Formula  Space group  Theory  Incompressibility [GPa]
Na<sub>8</sub>Mo<sub>2</sub>N<sub>4</sub>S<sub>3</sub>O  P1  PET-MAD-S 1.6 (machine-learned potential)  32